| compound | space group | functional | heat of formation [eV per atom] | observed |
|---|---|---|---|---|
| α-lithium iron(III) phosphate | - | r²SCAN+U | -2.39 | - |
| AlNbO4 | F-43m | r2SCAN | -2.98 | - |
| Al₃Ag₄ | Immm, #71 | r2SCAN | -0.04 | - |
| Np₂AcLiN₄ | Cmcm, #63 | r2SCAN | -1.44 | - |
| AgY₄TeSe₂ | P2/m, #10 | r²SCAN+rVV10 | -1.45 | - |
| Na2InAcF8 | P2/m | r2SCAN | -3.41 | - |
| ScSeCl | P4₂/mmc, #131 | r²SCAN+rVV10 | -2.19 | - |
| V₅Li₄O₁₀ | P1, #1 | r²SCAN+U | -2.45 | - |
| In₂Au₇Ge₂ | C2/m, #12 | r2SCAN | -0.06 | - |
| PtSrGe₃ | I4mm, #107 | r2SCAN | -0.66 | - |
| Cu₃Ni₄V | I4/mmm, #139 | r2SCAN | -0.04 | - |
| Tl2Ag2USe4 | C2/m | r²SCAN+rVV10 | -0.76 | - |
| CdPbF₄ | P4/mmm, #123 | r2SCAN | -2.50 | - |
| PtLa₄N₂Te₂ | C2/m, #12 | r²SCAN+rVV10 | -1.68 | - |
| In₂YEu | P4/mmm, #123 | r2SCAN | -0.61 | - |
| BiBa₂TlO₆ | C2/m, #12 | r2SCAN | -1.86 | - |
| Hg₅RbBr₁₁ | C2/m, #12 | r²SCAN+rVV10 | -0.72 | - |
| Ni₃CoLa₂P₄ | P-4m2, #115 | r2SCAN | -1.04 | - |
| Cu₃Mg₂P | P6₃/mmc, #194 | r2SCAN | -0.26 | - |
| Au₄MnMg₃ | P4/mmm, #123 | r2SCAN | -0.53 | - |
| In₂HfSc | Cmmm, #65 | r2SCAN | -0.39 | - |
| FeSi-type OsSi | P213 | r2SCAN | -0.38 | formation enthalpy -65.2 kJ/mol (298 K) |
| CrGeTe₆ | C2/m, #12 | r²SCAN+rVV10 | -0.06 | - |
| Na2SrNpO4 | P2/m | r2SCAN | -2.71 | - |
| AuFeCa₂N | P4/mmm, #123 | r2SCAN | -0.74 | - |
| NbMnCs₂Se₄ | Fddd, #70 | r²SCAN+rVV10 | -1.21 | - |
| SnAu₄Sb₃ | Pm-3m, #221 | r2SCAN | -0.04 | - |
| Rb3MnSc3Te8 | R-3m | r²SCAN+rVV10 | -1.21 | - |
| In₃ScY₂ | P4/mmm, #123 | r2SCAN | -0.57 | - |
| FrSeO₂Cl | P2₁/m, #11 | r²SCAN+rVV10 | -1.34 | - |
| Ag₅Sc₄La | P4/mmm, #123 | r2SCAN | -0.26 | - |
| Sn₆Ag₆Ca | Immm, #71 | r2SCAN | -0.05 | - |